Compound & Space group & Functional & Calculated band-gap energy [eV] \\
\hline
Al$_2$GeN$_4$Zn & P$\bar{4}$2m, no. 111 & hybrid DFT (HSE06) & 3.86 \\